Simulation summary

Crystal, Space group, Case, Method, DOS within ~0.4 eV of EF [states/eV per atom]
Ti-Ni-Cu-Al compound TiNiCu4Al2, Pmmm, "+1% biaxial strain in the (010) plane, {100} in the parent tetragonal cell", PBEsol, 0.581